DFT results

Task: estimate the r²SCAN ΔSCF result for an O atom (neighbours In at 2.07 Å (which has 5 O), In at 2.08 Å (6 O), In at 2.14 Å (6 O), Zn at 2.20 Å (5 O)) in amorphous In-Zn-O with In:Zn = 2:1 (defect-free, quenched sample 8) (remark: not checked against measurements; a learned potential made the glass).
Answer: O 1s BE shift vs. mean O BE of the defect-free film -0.55 eV